Calculated properties

film of hexagonal close-packed Os(0001) on TiO2(101) (P42/mnm) by r²SCAN+rVV10 → shortest interatomic distance across the interface 2.02 Å, interface dipole potential 0.331 eV